Q: What does DFT (LDA) give for Ta5NbC4 (space group No. 83) (1.5 GPa)?
A: The density of electronic states g(E) within roughly 0.2 eV on either side of the Fermi level is 0.423 states/eV per atom.

Q: What does DFT-PBEsol give for GaAl2PAs2 (space group No. 156) (1 GPa) (remark: without LO-TO splitting)?
A: The ω_max(Γ) is 427 1/cm.

Q: What does DFT-HSE06 give for AuIrS2 (space group No. 166) (uniaxially strained by -1% along [0001])?
A: The calculated lowest direct bandgap is 2.652 eV, the strain-induced change in total energy is 1.619 meV per atom and the tension-positive uniaxial stress is -2.676 GPa.

Task: estimate the DFT-PBEsol result for Mo5As2P3 (space group No. 187).
Answer: lowest optical-branch frequency at the BZ center (negative for an imaginary mode) 88.65 1/cm, e-ph resistivity at 300 K (I ∥ ab) 13.97 μΩ·cm, phonon-limited electrical resistivity ρc at 300 K 10.74 μΩ·cm, λe-ph 0.280 and mean free path of electrons at 300 K 9.162 nm